Simulation summary

| Compound | System | Functional | Remark | Result |
|---|---|---|---|---|
| amorphous indium gallium zinc oxide with an atomic ratio of In:Ga:Zn = 3:1:1 | O atom (bonded to 2 In and 1 Ga; 3.11 Å from the defect) at an O vacancy with one H 3.6 Å away (charge -1; as H on metal; the missing O was bonded to 3 In; the metals nearest to the vacant site are Ga at 1.7 Å, In at 1.7 Å, In at 2.3 Å, In at 3.1 Å and In at 3.1 Å) | r²SCAN | such values missed their lab check; a learned potential made the glass; it may ionize in a larger cell; metals trap two of the electrons, and in HSE06 such forms are almost never as stable as charge +1 | quadrupole coupling C_Q of ¹⁷O 5.00 MHz; field-gradient asymmetry η 0.60 |
| the reaction Cu(P(CH3)3)(acac)* → Cu(acac)* + P(CH3)3* on Al/Cu-terminated η2-CuAl(001) (axes b < c < a) | acac: acetylacetonate | rev-vdW-DF2 | this method missed its lab check | activation barrier from the adsorbed reactant 0.76 eV; energy of the transition state relative to the gas-phase reactant -2.50 eV |
| a-Si3N4 with NH2 and NH (reconstructed) + 0.9 HCl nm⁻² | recoil ejection of SiCl from the surface, kick along the outward normal to the group SiCl as a whole, which has 3 Si-N bonds to the surface and whose Si lies 2.31 Å below the highest atom, 1.16 nm² cell at 0 K | r2SCAN molecular dynamics | not checked against measurements; a learned potential made the glass; it's so stretched that it may come apart | outward kinetic energy left to the SiCl once it has escaped (estimated after a recoil of 33.77 eV) 14.16 eV |
| 4H-SiC | beryllium–magnesium defect pair (Be_Si–Mg_Si), in its lowest form at each charge | HSE | the spin is unsure; not checked against measurements | lowest principal value of the elastic dipole (positive if it expands the crystal) (charge -2, Fermi level at the valence band top) -8.0 eV; middle principal value of the elastic dipole (positive if it expands the crystal) (charge -2, Fermi level at the valence band top) 12.5 eV; highest principal value of the elastic dipole (positive if it expands the crystal) (charge -2, Fermi level at the valence band top) 20.2 eV |